Computed values

- monoclinic ordered MgSnP0.5As1.5 (No. 9): PBEsol volume 26.9 Å^3/atom
- orthorhombic Al3CoNi3Pt (No. 38), +1% (010) biaxial strain: HSE06 volume 12.1 Å^3/atom
- tetragonal ordered Cd0.4Zn0.6Se (No. 119), +1.2% (001) biaxial strain: r2SCAN volume 25.3 Å^3/atom
- orthorhombic Fe2Mn2Pd3 (No. 44): PBEsol (remark: doubtful) volume 12.7 Å^3/atom